DFT results

compound & case & method & remark & m_e* [m_0] \\
\hline
SnZnBr₆ & two-dimensional crystal, isotropic in-plane strain of +1% & GGA-PBEsol & doubtful & 1.00 \\